First-principles data

hexagonal YH$_3$O$_3$, (10$\bar{1}$0) slab, 10.8 Å thick; MACE-MPA-0 (machine-learned potential); surface energy: 0.3 J/m2
B11 AgTi [P4/nmm], (101) slab, 10.8 Å thick; HISS (remark: doubtful: it includes the strain energy of another functional's geometry); surface energy: 1.9 J/m2